Simulation summary

Within harmonic transition-state theory on r2SCAN+rVV10//rev-vdW-DF2, the dissociation of adsorbed C2 into 2 C adatoms on Ru(10-15) (remark: the same calculation in rev-vdW-DF2 missed its lab check on barriers) is found to have a log10(kf/s⁻¹) at 200 °C of -6.2, a log10(kf/s⁻¹) at 300 °C of -2.9, a log10(kf/s⁻¹) at 400 °C of -0.6 and a log10 of the reverse rate constant in s⁻¹ at 300 °C, per site at unit coverages of -2.3.